DFT results

* P4/mmm FeNi(101) on Fm-3m Mg2Sn(111): r²SCAN+rVV10 (remark: this method failed a lab check: work of separation) work of separation per unit area 2.11 J/m^2
* NiAl(110) coating on Ta2C(01−11) (anti-CdI2 structure): r²SCAN+rVV10 interface separation energy 3.31 J/m^2, work of adhesion (capped at twice the metal surface energy) 3.31 J/m^2, contact angle θ 49.1 deg, equilibrium interfacial distance d0 2.07 Å
* MnSb(10-10)/PtS(101) junction: r²SCAN+rVV10 (remark: this method failed a lab check: work of separation) work of separation per unit area 1.20 J/m^2
* Ba3P4(110)/hexagonal ZnS(10-10) [4H polytype] junction: r²SCAN+rVV10 work of separation per unit area 0.790 J/m^2, minimum atom–atom distance between film and substrate 2.30 Å, interfacial dipole energy -1.97 eV